DFT (r2SCAN) run on CuMoO4-III [P-1] finished: density = 5.56 g/cm³, energy above competing phases = -7 meV/atom, cohesive energy = 5.13 eV/atom
DFT (r2SCAN) run on SrEuRu4P4 [P4/mmm] finished: formation energy = -1.06 eV per atom